DFT results

Q: What does DFT-r2SCAN give for an O atom (bonded to 3 Ga; 3.38 Å from the defect) at an O vacancy (charge 0; the missing O was bonded to 3 Ga; nearest metals Ga at 1.6 Å, Ga at 1.7 Å, Ga at 2.4 Å, Zn at 3.0 Å and Zn at 3.4 Å) in amorphous Ga-Zn oxide (Ga:Zn = 1:1) (remark: not checked against measurements; a learned potential made the glass; with the core hole its sign may differ)?
A: The initial-state O 1s binding-energy shift (relative to its element's mean in the defect-free film) is 0.10 eV and the initial-state O 1s binding-energy shift (relative to the same atom without the defect) is -0.28 eV.

Task: estimate the DFT-r2SCAN result for an O atom (bonded to 4 In; 2.79 Å from the defect) at interstitial H (charge -1; as H on metal; nearest metals In at 2.0 Å, In at 2.1 Å, In at 2.4 Å, In at 2.8 Å and In at 3.3 Å) in amorphous In₂O₃ (remark: not checked against measurements; a learned potential made the glass; usually not the lowest form at this charge; without the cell's charged background, about 0.2 eV higher per unit of positive charge; with the core hole its sign may differ).
Answer: initial-state O 1s binding-energy shift (relative to its element's mean in the defect-free film) 0.23 eV and initial-state O 1s binding-energy shift (relative to the same atom without the defect) -0.04 eV

Task: estimate the DFT-r2SCAN result for an O atom (bonded to 3 Ga; 2.54 Å from the defect) at an O vacancy (charge +2; the missing O was bonded to 4 Ga; nearest metals Ga at 2.0 Å, Ga at 2.1 Å, Ga at 2.5 Å, Ga at 2.7 Å and Ga at 3.1 Å) in amorphous Ga2O3 (remark: not checked against measurements; a learned potential made the glass; without the cell's charged background, about 0.2 eV higher per unit of positive charge; with the core hole its sign may differ).
Answer: initial-state O 1s binding-energy shift (relative to its element's mean in the defect-free film) 0.34 eV and initial-state O 1s binding-energy shift (relative to the same atom without the defect) 0.39 eV

Task: estimate the DFT-r2SCAN result for an O atom (bonded to 1 In, 1 Ga and 2 Zn; 2.90 Å from the defect) at two interstitial H from a split H2 (charge 0; as one H on metal and a hydroxyl; the metals nearest to either H are Zn at 1.7 Å, Zn at 1.8 Å, Ga at 2.3 Å, Zn at 2.5 Å and In at 2.7 Å) in amorphous InGaZnO_x (In/Ga/Zn molar ratio 1/3/6) (remark: not checked against measurements; a learned potential made the glass; with the core hole its sign may differ).
Answer: initial-state O 1s binding-energy shift (relative to its element's mean in the defect-free film) -0.15 eV and initial-state O 1s binding-energy shift (relative to the same atom without the defect) -0.07 eV

Q: What does DFT-r2SCAN give for an O atom (bonded to 3 Ga; 3.39 Å from the defect) at an O vacancy holding one H (charge +1; as H on metal; the missing O was bonded to 3 Ga; nearest metals Ga at 1.8 Å, Ga at 1.9 Å, Ga at 2.9 Å, Ga at 3.5 Å and Zn at 3.5 Å) in amorphous gallium-zinc oxide (2:1 Ga:Zn) (remark: not checked against measurements; a learned potential made the glass; without the cell's charged background, about 0.2 eV higher per unit of positive charge; with the core hole its sign may differ)?
A: The initial-state O 1s binding-energy shift (relative to its element's mean in the defect-free film) is -0.44 eV and the initial-state O 1s binding-energy shift (relative to the same atom without the defect) is 0.07 eV.

Task: estimate the DFT-r2SCAN result for an O atom (of a hydroxyl; neighbours In at 2.09 Å (which has 6 O), Ga at 2.15 Å (5 O), In at 2.29 Å (6 O); H at 0.978 Å; 0.98 Å from the defect) at interstitial H (charge +1; as a hydroxyl; nearest metals Ga at 2.5 Å, In at 2.6 Å, Ga at 2.7 Å, In at 2.9 Å and Ga at 2.9 Å) in amorphous InGaZnO_x (In/Ga/Zn molar ratio 2/3/1) (remark: not checked against measurements; a learned potential made the glass; without the cell's charged background, about 0.2 eV higher per unit of positive charge; with the core hole its sign may differ).
Answer: initial-state O 1s binding-energy shift (relative to its element's mean in the defect-free film) 0.91 eV and initial-state O 1s binding-energy shift (relative to the same atom without the defect) 0.61 eV

Task: estimate the DFT-r2SCAN result for an O atom (bonded to 2 In and 2 Zn; 3.83 Å from the defect) at an O vacancy holding one H (charge -1; as H on metal; the missing O was bonded to 4 Zn; nearest metals Zn at 1.7 Å, Zn at 1.8 Å, Zn at 1.9 Å, Zn at 2.1 Å and Zn at 3.2 Å) in amorphous indium-zinc oxide (1:5 In:Zn) (remark: not checked against measurements; a learned potential made the glass; it may ionize in a larger cell; metals trap two of the electrons, and in HSE06 such forms are almost never as stable as charge +1; without the cell's charged background, about 0.2 eV higher per unit of positive charge; with the core hole its sign may differ).
Answer: initial-state O 1s binding-energy shift (relative to its element's mean in the defect-free film) 0.40 eV and initial-state O 1s binding-energy shift (relative to the same atom without the defect) -0.25 eV

Q: What does DFT-r2SCAN give for an O atom (bonded to 4 Zn; 3.51 Å from the defect) at an O vacancy (charge +2; the missing O was bonded to 2 Ga and 1 Zn; nearest metals Zn at 2.8 Å, Ga at 2.9 Å, Ga at 3.0 Å, Zn at 3.0 Å and Ga at 3.3 Å) in amorphous gallium-zinc oxide (1:2 Ga:Zn) (remark: not checked against measurements; a learned potential made the glass; includes a lasting rearrangement of the glass; without the cell's charged background, about 0.2 eV higher per unit of positive charge; with the core hole its sign may differ)?
A: The initial-state O 1s binding-energy shift (relative to its element's mean in the defect-free film) is 0.32 eV and the initial-state O 1s binding-energy shift (relative to the same atom without the defect) is 0.31 eV.